Within PBEsol on r2SCAN+rVV10 geometries, Cd_Zn substitutional defect at the 180° DW on (21-30) in wz-ZnO (kinked IDB*, kink spacing 2½ cells, migrating by kink motion, charge state 0, one defect per 89 Å² of wall) (remark: not checked against measurements) is found to have a binding energy to the wall (positive if they attract) of 0.027 eV and a size of its energy difference between the two domains of 0.000 eV.
a vacancy of O at the 180° domain wall on (010) in polar orthorhombic (Pca21) HfO2 (with the tetragonal pattern kept and the polar layers in register, at -1% biaxial strain across the polar axis, charge 0, defect at (0.25, 0.25, 0.25) of the non-polar parent's cell, 4-fold O site, one defect per 53 Å² of wall) was studied in LDA on r2SCAN+rVV10 geometries (remark: not checked against measurements), where its binding energy to the wall (positive if they attract) equals -0.002 eV and its size of its energy difference between the two domains equals 0.000 eV.